First-principles data

r²SCAN+rVV10 run on BaSrTh2N4 in R-3m finished: lowest optical phonon frequency at Γ = -24 cm^-1, max. Gamma-point phonon frequency (incl. LO/TO splitting) = 507 cm^-1
r²SCAN+rVV10 run on bismuth telluride chloride in P6₃mc finished: lowest optical phonon frequency at Γ = 19 cm^-1, max. Gamma-point phonon frequency (incl. LO/TO splitting) = 196 cm^-1
r²SCAN+rVV10 run on RaPbHf₂S₆ in R3 finished: lowest optical phonon frequency at Γ = 48 cm^-1, max. Gamma-point phonon frequency (incl. LO/TO splitting) = 439 cm^-1, mean infrared-active phonon frequency = 85 cm^-1
r²SCAN+D4 run on Ho(NO₃)₃ in P2₁/c finished: lowest optical phonon frequency at Γ = 34 cm^-1, max. Gamma-point phonon frequency (incl. LO/TO splitting) = 1601 cm^-1, minimum principal static dielectric constant ε_s,min = 4.39
r²SCAN+rVV10 run on LiAu₂P in I4₁/amd finished: lowest optical phonon frequency at Γ = 12 cm^-1, max. Gamma-point phonon frequency (incl. LO/TO splitting) = 458 cm^-1
r²SCAN+D4 run on LiCd2Cl5 in P3m1 finished: lowest optical phonon frequency at Γ = 21 cm^-1, max. Gamma-point phonon frequency (incl. LO/TO splitting) = 479 cm^-1, minimum principal static dielectric constant ε_s,min = 6.91
r²SCAN+D4 run on scandium oxide bromide in Pmmn finished: lowest optical phonon frequency at Γ = 46 cm^-1, max. Gamma-point phonon frequency (incl. LO/TO splitting) = 636 cm^-1
r²SCAN+rVV10 run on Na₄Sb(PO₄)₃ in R32 finished: lowest optical phonon frequency at Γ = -45 cm^-1, max. Gamma-point phonon frequency (incl. LO/TO splitting) = 1250 cm^-1
DFT (r2SCAN) run on Ba₇B₁₆O₃₁ in C2 finished: lowest optical phonon frequency at Γ = 14 cm^-1, max. Gamma-point phonon frequency (incl. LO/TO splitting) = 1554 cm^-1
r²SCAN+rVV10 run on silicon dioxide in Pmn2₁ finished: lowest optical phonon frequency at Γ = 36 cm^-1, max. Gamma-point phonon frequency (incl. LO/TO splitting) = 1250 cm^-1
r²SCAN+rVV10 run on Rb₂Hf₃O₇ in P2/m finished: lowest optical phonon frequency at Γ = 37 cm^-1, max. Gamma-point phonon frequency (incl. LO/TO splitting) = 887 cm^-1
r²SCAN+rVV10 run on BaSnP2Se6 in P21 finished: lowest optical phonon frequency at Γ = 39 cm^-1, max. Gamma-point phonon frequency (incl. LO/TO splitting) = 484 cm^-1, mean infrared-active phonon frequency = 61 cm^-1
r²SCAN+rVV10 run on Rb₂BiSbTe₄ in R-3m finished: lowest optical phonon frequency at Γ = 25 cm^-1, max. Gamma-point phonon frequency (incl. LO/TO splitting) = 160 cm^-1
DFT (r2SCAN) run on LiVB₄ in P6/mmm finished: lowest optical phonon frequency at Γ = 269 cm^-1, frequency of the highest optical mode at q = 0 neglecting LO–TO splitting = 939 cm^-1
r²SCAN+rVV10 run on BaTeO3 in P21/m finished: lowest optical phonon frequency at Γ = 61 cm^-1, max. Gamma-point phonon frequency (incl. LO/TO splitting) = 768 cm^-1, minimum principal static dielectric constant ε_s,min = 8.64
r²SCAN+rVV10 run on Hg₂TiTe₄ in I-4 finished: lowest optical phonon frequency at Γ = 25 cm^-1, max. Gamma-point phonon frequency (incl. LO/TO splitting) = 291 cm^-1